compound & space group & method & volume [Å³/atom] \\
\hline
KNbSn$_{3}$ & Pm-3m & r²SCAN & 31.9 \\